[r²SCAN] tetragonal Ta₂Nb₂Ru (space group I4/mmm): nearest neighbours (Ta–Ru) = 2.77 Å, nearest neighbours (Nb–Nb) = 2.80 Å
[r²SCAN] LaAg4Zn (space group F-43m): nearest neighbours (Ag–Ag) = 2.77 Å, nearest neighbours (Ag–Zn) = 3.27 Å, nearest neighbours (La–Ag) = 3.27 Å
[r²SCAN] Hf6MnTe2 (space group P-62m): nearest neighbours (Hf–Mn) = 2.59 Å, nearest neighbours (Hf–Te) = 2.97 Å
[r²SCAN] tetragonal Ba₂Au₄Ga₃Sb (space group P4̄m2): nearest neighbours (Au–Ga) = 2.59 Å, nearest neighbours (Au–Sb) = 2.82 Å, nearest neighbours (Ba–Au) = 3.51 Å
[r²SCAN] monoclinic NaBeZnAs₂ (space group C2/m): nearest neighbours (Be–As) = 2.27 Å, nearest neighbours (Zn–As) = 2.46 Å, nearest neighbours (Na–As) = 2.98 Å
[r²SCAN] monoclinic calcium magnesium tungstate (space group C2/m): nearest neighbours (W–O) = 1.92 Å, nearest neighbours (Mg–O) = 2.04 Å, nearest neighbours (Ca–O) = 2.31 Å
[r²SCAN] KTaF6 (space group Fm-3m): nearest neighbours (Ta–F) = 1.91 Å, nearest neighbours (K–F) = 2.64 Å
[r²SCAN] monoclinic RbAgInF₆ (space group C2): nearest neighbours (In–F) = 2.03 Å, nearest neighbours (Ag–F) = 2.12 Å, nearest neighbours (Rb–F) = 2.78 Å